Within ωB97M-V//r²SCAN+rVV10, the reaction O-Hf(C5H5)2Me* + H2O → O-Hf(C5H5)2(OH)* + CH4 (co-reactant's ligand exchange; following O-H* + HfCp2Me2 → O-Hf(C5H5)2Me* + CH4; the grafted Hf is bonded to one O of the surface) on α-cristobalite SiO2(101) with 4.9 single silanols per nm² (1.63 nm² cell) (remark: r2SCAN+rVV10 missed its lab check on barriers; the saddle may be that of another motion) is found to have an activation energy from the adsorbed state of 1.12 eV, a ΔE‡ measured from the infinitely separated reactants of 0.52 eV and a barrier for the back reaction of the adsorbed products of 2.43 eV.